Computed values

formula & symmetry & theory & result \\
\hline
TaSrO₃ & Pnma & r2SCAN & elastic tensor component C11 268 GPa; elastic tensor component C12 125 GPa; elastic tensor component C13 141 GPa; elastic tensor component C22 309 GPa; elastic tensor component C23 134 GPa; elastic tensor component C33 262 GPa \\
FeAl2Se3S & P1 & r2SCAN & elastic tensor component C11 60.6 GPa; elastic tensor component C12 30.0 GPa; elastic tensor component C13 36.7 GPa; elastic tensor component C22 64.5 GPa; elastic tensor component C23 35.0 GPa; elastic tensor component C33 62.5 GPa \\
Ag3V4S8 & Cm & r2SCAN & elastic tensor component C44 14.2 GPa; elastic tensor component C55 16.5 GPa; elastic tensor component C66 47.7 GPa; elastic tensor component C15 -3.8 GPa; elastic tensor component C25 0.8 GPa; elastic tensor component C35 -7.3 GPa \\
FeSc₃Ge₃ & C2/m & r2SCAN & elastic tensor component C46 3.0 GPa \\